Crystal; Space group; Theory; ΔH_mix relative to Nb2GeSe (Imm2) and Ta2GeSe (Imm2) [meV atom⁻¹]
monoclinic NbTa3Ge2Se2; No. 5; WC; 4.275
monoclinic Nb3TaGe2Se2; No. 5; PBE; 1.571